Calculated properties

tetragonal KMgAs (P4/nmm) was studied in HSE06, where its calculated minimum vertical gap between the valence and conduction bands equals 2.06 eV.